Simulation summary

diamond cubic Si (Fd-3m), interstitial Nb, charge +2, spin 3/2, about Td symmetry, nucleus: Si with 4 Si at 2.35 to 2.44 Å and 1 Nb at 2.79 Å, 2.79 Å from the atom with the most spin, mean of 6 alike | r²SCAN on HSE06 geometries (remark: sensitive to the k-mesh; the isotropic part lacks core polarization) | Fermi-contact hyperfine coupling a for silicon-29 -4.71 MHz | ²⁹Si anisotropic hyperfine parameter b (with A∥ = a + 2b) -4.61 MHz